[r2SCAN meta-GGA] beta-Si3N4 (P63/m), Pt on Si's site (remark: this charge state isn't settled): nearest-neighbour Pt–N distance, charge state 0 = 1.89 Å, displacement of Pt from the lattice site in charge state 0 = 0.42 Å, nearest-neighbour Pt–N distance, charge state -1 = 1.98 Å, displacement of Pt from the lattice site in charge state -1 = 0.41 Å, nearest-neighbour Pt–N distance, charge state -2 = 2.00 Å, displacement of Pt from the lattice site in charge state -2 = 0.41 Å